DFT results

| crystal | case | method | remark | ⁶⁷Zn NQCC (C_Q) [MHz] | asymmetry ηQ of the quadrupole coupling tensor |
|---|---|---|---|---|---|
| a-InGaZnO₄ cooled at a rate of 270 × 10¹² K/s | Zn atom (bonded to 4 O at 1.91 to 2.03 Å), defect-free, quenched sample 2 | DFT-r2SCAN | such values missed their lab check; a learned potential made the glass | 16.5 | 0.86 |